Crystal; Space group; System; Functional; Calculated minimum direct energy gap [eV]
SrLi4As2(11-20) slab; R-3m, no. 166; thickness t = 6.6 Å; HSE06 hybrid DFT; 1.233